Calculated properties

1. amorphous InGaZnO4, In atom (with a share of the trapped electrons; neighbours O at 2.11, 2.16 and 2.34 Å; nearest metal Ga at 2.62 Å; 1.58 Å from the defect) at an O vacancy (charge 0; the missing O was bonded to 1 In, 1 Ga and 1 Zn; nearest metals In at 1.6 Å, Ga at 1.6 Å, Zn at 2.7 Å, Zn at 3.1 Å and Ga at 3.4 Å): r²SCAN (remark: not checked against measurements; a learned potential made the glass; with the core hole its sign may differ) initial-state contribution to the In 1s binding energy shift from the average over In atoms in the defect-free film 0.28 eV, initial-state In 1s core-level binding energy shift relative to the same atom in the defect-free structure 0.17 eV
2. amorphous In-Zn-O with In:Zn = 2:1, In atom (neighbours O at 2.01, 2.06, 2.12, 2.25 and 2.29 Å; nearest metal Zn at 3.02 Å; 2.56 Å from the defect) at interstitial H (charge +1; as a hydroxyl; nearest metals Zn at 2.3 Å, In at 2.6 Å, In at 2.7 Å, In at 2.8 Å and In at 2.8 Å): r²SCAN (remark: not checked against measurements; a learned potential made the glass; without the cell's charged background, about 0.2 eV higher per unit of positive charge; with the core hole its sign may differ) initial-state contribution to the In 1s binding energy shift from the average over In atoms in the defect-free film 0.01 eV, initial-state In 1s core-level binding energy shift relative to the same atom in the defect-free structure 0.32 eV
3. amorphous In-Zn-O with In:Zn = 1:1, In atom (neighbours O at 2.11, 2.12, 2.15, 2.19, 2.24 and 2.36 Å; nearest metal In at 3.12 Å; 2.94 Å from the defect) at interstitial H (charge +1; as a hydroxyl; nearest metals Zn at 2.5 Å, Zn at 2.5 Å, In at 2.8 Å, In at 2.9 Å and In at 3.1 Å): r²SCAN (remark: not checked against measurements; a learned potential made the glass; without the cell's charged background, about 0.2 eV higher per unit of positive charge; with the core hole its sign may differ) initial-state contribution to the In 1s binding energy shift from the average over In atoms in the defect-free film -0.01 eV, initial-state In 1s core-level binding energy shift relative to the same atom in the defect-free structure 0.26 eV
4. amorphous In-Ga-Zn oxide (In:Ga:Zn = 3:1:1), In atom (with a share of the trapped electrons; neighbours O at 2.14, 2.17, 2.20 and 2.34 Å; nearest metal Ga at 2.73 Å; 1.45 Å from the defect) at an O vacancy (charge 0; the missing O was bonded to 2 In, 1 Ga and 1 Zn; nearest metals In at 1.4 Å, Ga at 1.7 Å, Zn at 2.5 Å, In at 2.5 Å and In at 3.7 Å): r²SCAN (remark: not checked against measurements; a learned potential made the glass; with the core hole its sign may differ) initial-state contribution to the In 1s binding energy shift from the average over In atoms in the defect-free film 0.28 eV, initial-state In 1s core-level binding energy shift relative to the same atom in the defect-free structure 0.63 eV
5. amorphous indium gallium zinc oxide with an atomic ratio of In:Ga:Zn = 2:2:1, In atom (with a share of the trapped electrons; neighbours O at 2.18, 2.23, 2.27, 2.29 and 2.42 Å; nearest metal Ga at 2.64 Å; 2.75 Å from the defect) at interstitial H (charge -1; as a hydroxyl; nearest metals Zn at 2.3 Å, Ga at 2.4 Å, Ga at 2.4 Å, In at 2.8 Å and In at 2.9 Å): r²SCAN (remark: not checked against measurements; a learned potential made the glass; it may ionize in a larger cell; metals trap two of the electrons, and in HSE06 such forms are almost never as stable as charge +1; without the cell's charged background, about 0.2 eV higher per unit of positive charge; with the core hole its sign may differ) initial-state contribution to the In 1s binding energy shift from the average over In atoms in the defect-free film 0.10 eV, initial-state In 1s core-level binding energy shift relative to the same atom in the defect-free structure -0.04 eV
6. amorphous indium gallium zinc oxide with an atomic ratio of In:Ga:Zn = 2:3:1, In atom (bonded to 5 O and 1 H; to 6 O without the defect; 2.08 Å from the defect) at an O vacancy holding one H (charge -1; as H on metal; the missing O was bonded to 2 In, 1 Ga and 1 Zn; nearest metals In at 1.5 Å, In at 1.8 Å, In at 2.6 Å, In at 2.8 Å and Ga at 3.4 Å): r²SCAN (remark: not checked against measurements; a learned potential made the glass; metals trap two of the electrons, and in HSE06 such forms are almost never as stable as charge +1; without the cell's charged background, about 0.2 eV higher per unit of positive charge; with the core hole its sign may differ) initial-state contribution to the In 1s binding energy shift from the average over In atoms in the defect-free film 0.92 eV, initial-state In 1s core-level binding energy shift relative to the same atom in the defect-free structure 0.76 eV
7. amorphous In-Ga-O with In:Ga = 2:1, In atom (neighbours O at 2.17, 2.23, 2.23, 2.25 and 2.29 Å; H at 1.86 Å; nearest metal In at 3.19 Å; 1.86 Å from the defect) at an O vacancy holding two H (charge 0; as two H on metals; the missing O was bonded to 4 In; nearest metals In at 2.1 Å, In at 2.2 Å, In at 2.6 Å, In at 2.6 Å and In at 3.5 Å): r²SCAN (remark: not checked against measurements; a learned potential made the glass; with the core hole its sign may differ) initial-state contribution to the In 1s binding energy shift from the average over In atoms in the defect-free film 0.40 eV, initial-state In 1s core-level binding energy shift relative to the same atom in the defect-free structure 0.33 eV
8. amorphous In-Zn-O with In:Zn = 1:3, In atom (neighbours O at 2.03, 2.10, 2.14, 2.19 and 2.24 Å; nearest metal Zn at 2.90 Å), quenched, defect-free, sample ID 3: r²SCAN (remark: not checked against measurements; a learned potential made the glass) initial-state contribution to the In 1s binding energy shift from the average over In atoms in the defect-free film -0.01 eV